Calculated properties

When a sheet of ZrS2 (-2% biaxial strain in its plane) is calculated with GGA-PBE, the lowest zone-center optical phonon frequency (negative if imaginary) is 149.2 cm⁻¹.

When CdPbSeTe (space group P3m1) is calculated with GGA-PBE, the lowest zone-center optical phonon frequency (negative if imaginary) is 20.33 cm⁻¹.

We ran DFT-LDA on PbZnSSe (space group No. 156) (+3% [0001] uniaxial strain, lateral dimensions fixed) and found that its lowest zone-center optical phonon frequency (negative if imaginary) is 13.71 cm⁻¹.

We ran GGA-PBE on tetragonal InTe (remark: doubtful) and found that its lowest zone-center optical phonon frequency (negative if imaginary) is -87.31 cm⁻¹.

When Ga₂AsSb (space group No. 160) (constrained to the In₂AsSb lattice) is calculated with GGA-PBE, the lowest zone-center optical phonon frequency (negative if imaginary) is 54.34 cm⁻¹.

When Mg₂ZrVS₆ (space group No. 146) is calculated with PET-OMat-S (machine-learned potential), the lowest zone-center optical phonon frequency (negative if imaginary) is 92.25 cm⁻¹.

We ran PET-OMat-S (machine-learned potential) on Nb6PtAl (space group P-4m2) and found that its lowest zone-center optical phonon frequency (negative if imaginary) is 68.62 cm⁻¹.

We ran GGA-PBE on Al3PAsSb (space group P3m1) (-2% uniaxial strain along [11-20]) and found that its lowest zone-center optical phonon frequency (negative if imaginary) is 53.22 cm⁻¹.

When a nanosheet of NbSe₂ is calculated with GGA-PBE, the lowest zone-center optical phonon frequency (negative if imaginary) is 124.7 cm⁻¹.

When MgZnO2 (space group R-3m) (-1% biaxial strain in the (0001) plane) is calculated with MACE-MPA-0 (machine-learned potential), the lowest zone-center optical phonon frequency (negative if imaginary) is 154.5 cm⁻¹.

When CuMo₃ (space group No. 166) is calculated with EAM (force field) (remark: doubtful: it relaxed to a cell whose proportions differ from the given one's by over 8%), the lowest zone-center optical phonon frequency (negative if imaginary) is 63.62 cm⁻¹.

We ran r2SCAN+rVV10 on half-Heusler TaFeSb and found that its lowest zone-center optical phonon frequency (negative if imaginary) is 184.4 cm⁻¹.

We ran GGA-PBEsol on KLaNBr (space group No. 160) (+1.6% biaxial (112̄0) strain at constant perpendicular cell length) and found that its lowest zone-center optical phonon frequency (negative if imaginary) is 65.80 cm⁻¹, its ε∞ (isotropic average) is 4.865 and its mean long-wavelength refractive index is 2.206.

We ran SevenNet-l3i5 (machine-learned potential) on Hf₂CrN₃ (space group No. 164) and found that its lowest zone-center optical phonon frequency (negative if imaginary) is 66.17 cm⁻¹.

When TaB₂ (space group No. 194) is calculated with GGA-PBEsol, the lowest zone-center optical phonon frequency (negative if imaginary) is 92.48 cm⁻¹.

We ran GGA-PBE on rutile TiO₂ (space group No. 136) (-1.2% strain applied along the [001] axis) and found that its lowest zone-center optical phonon frequency (negative if imaginary) is -50.12 cm⁻¹, its ε∞ (isotropic average) is 7.837 and its mean long-wavelength refractive index is 2.799. Experiment gives unstrained TiO2 (rutile, P42/mnm) an electronic permittivity of 7.37 (weighted mean over directions) and a refractive index of 2.6 (single crystal, at 1000 nm).